Task: estimate the r2SCAN+U result for TmMn2O5 (Pbam) (remark: 4f levels left out).
Answer: computed least direct gap 1.75 eV

Task: estimate the r2SCAN meta-GGA result for a Ga5MnV(130) slab (Cmmm, no. 65).
Answer: surface energy 1.29 J/m²

Task: estimate the r2SCAN meta-GGA result for Ti5Te8 (C2/m, no. 12).
Answer: formation energy -0.86 eV per atom

Task: estimate the r2SCAN meta-GGA result for an IrSc3C4(001) slab (C2/m, no. 12).
Answer: surface energy 1.82 J/m²

Q: What does r2SCAN meta-GGA give for a RhMgGe2(112) slab (Cmcm, no. 63)?
A: The work function is 4.23 eV.

Task: estimate the AFQMC on cohesion (against r2SCAN) result for Ga3SiCN3 (Pm, no. 6).
Answer: correction by AFQMC to the cohesive energy 0.10 eV per atom

Task: estimate the r2SCAN+rVV10 result for Cu2RbI3 (Cmcm, no. 63).
Answer: volume 33.0 Å³ per atom

Q: What does r2SCAN+rVV10 give for Ba11Cd6Sb12 (C2/m)?
A: The volume is 36.1 Å³ per atom.

Q: What does r2SCAN+U give for VMg5O6 (C2/m, no. 12)?
A: The volume is 9.5 Å³ per atom.

Q: What does HSE06 hybrid DFT give for tetragonal germanium(IV) sulfide (I-42d, no. 122)?
A: The computed band gap is 3.57 eV.
When GeS2 (amorphous, glass) is measured, the optical gap is 3.2 eV (approximate).

Q: What does AFQMC on cohesion (with the RPA's size correction) give for T2-MgAl2C2 (P-3m1)?
A: The cohesive energy by AFQMC is 4.95 eV per atom and the share of the cohesive energy that comes from correlation is 34 %.

Q: What does r2SCAN+rVV10 give for an ordered CdTe0.2Se0.8(10-11) slab (P3m1, no. 156) (remark: perhaps lowered by a distortion)?
A: The surface energy is 0.47 J/m².

Task: estimate the r2SCAN+U result for Ni2Na3SbO6 (C2/m, no. 12).
Answer: shear modulus 75 GPa and Young's modulus 187 GPa

Q: What does rev-vdW-DF2 give for BiSnLa (P4/nmm, no. 129)?
A: The formation energy is -0.67 eV per atom.

Task: estimate the r2SCAN meta-GGA result for DyFe5Al7 (Imm2).
Answer: volume 14.5 Å³ per atom

Q: What does r2SCAN meta-GGA give for Fe12Li2P7 (P-6, no. 174)?
A: The shear modulus is 78 GPa and the Young's modulus is 196 GPa.

Task: estimate the derived from the RPA on the spins' coupling (on r2SCAN+U's orbitals) result for FeNbO4 (C2/m).
Answer: lead of the best antiparallel order over parallel spins by the RPA 81 meV per magnetic atom

Task: estimate the G0W0 with spin-orbit coupling result for InLiAs2O7 (C2, no. 5).
Answer: computed band gap 5.84 eV

Q: What does r2SCAN meta-GGA give for a 3C-silicon carbide(331) slab (F-43m, no. 216) (remark: may be polar)?
A: The surface energy is 3.73 J/m².
Measurements on SiC (phase not stated) find a mean surface energy of 2.8 J/m² (ceramic).

Task: estimate the r2SCAN+U result for Ti2DyNaO6 (Pmn2_1, no. 31) (remark: 4f levels left out).
Answer: computed band gap 3.03 eV

Task: estimate the r2SCAN meta-GGA result for Ni3Co3Fe (P6_3/m, no. 176).
Answer: volume 10.7 Å³ per atom

Q: What does r2SCAN meta-GGA give for antifluorite disodium oxide (no spin)?
A: The formation energy is -1.36 eV per atom.
Experimentally, Na2O (Fm-3m) has a formation enthalpy of -425 kJ/mol (298 K).

Q: What does r2SCAN meta-GGA give for wolframite indium tantalate (P2/c, no. 13)?
A: The formation energy is -2.64 eV per atom.

Q: What does r2SCAN meta-GGA give for NiTi2Si2 (C2/m, no. 12)?
A: The formation energy is -0.81 eV per atom.